First-principles data

Task: estimate the r2SCAN+rVV10 result for lone rhenium atom on a free-standing one-layer 1T-SnS2 membrane with two S vacancies, one in each face and as near each other as possible (where it lands).
Answer: electrons lost by Re according to Bader charge analysis 0.45 e, site-projected moment of Re (Hirshfeld scheme) 0.58 Bohr magnetons, spin moment of the whole cell (N↑ − N↓) 1 Bohr magnetons, r_min(Re–S) 2.21 angstrom and r_min(Re–Sn) 2.54 angstrom

Q: What does r2SCAN give for substitutional Re solute on the Mo site at a coherent (112) twin boundary in Mo [Im-3m, cubic]?
A: The rhenium Bader net charge at the nearest site to the fault plane is -0.79 e, the nearest-neighbor distance of Re on the site nearest the fault plane is 2.718 angstrom, the Bader charge of Re far from the fault is -0.83 e, the Re nearest-neighbour distance far from the fault plane is 2.723 angstrom and the ΔV_rel at a site remote from the fault plane is -0.9 Å3.

Q: What does r2SCAN give for Re on Ti's site in amorphous TiN (mean over sites) (remark: a learned potential made the glass)?
A: The electrons lost by Re according to Bader charge analysis is 0.79 e, the atoms-in-molecules (AIM) volume of Re is 16.6 Å3, the on-site magnetic moment of Re is 0.0 Bohr magnetons and the distance from Re to its nearest neighbor is 2.00 angstrom.

Task: estimate the r2SCAN+rVV10 result for single Re atom on a freestanding hexagonal-phase SiO2 bilayer, pristine (where it lands).
Answer: electrons lost by Re according to Bader charge analysis 0.05 e, site-projected moment of Re (Hirshfeld scheme) 4.99 Bohr magnetons, spin moment of the whole cell (N↑ − N↓) 5 Bohr magnetons, r_min(Re–O) 3.85 angstrom and r_min(Re–Si) 4.53 angstrom